Computed values

Calculations on Sn segregant at the Ti-terminated Ir(111)/TiN(111) coincidence interface (one solute atom per 1.02 nm², with TiN strained 0.8% and 0.8% to fit a 16:13 surface-cell match at 13.9° rotation) with r²SCAN (remark: not checked against measurements; an idealized interface, with no sites tried inside the TiN; the conductor would break within itself first) yield a free-surface segregation energy in iridium, solute on the Ir fracture surface, referenced to a bulk substitutional site (negative if bound) of -2.31 eV.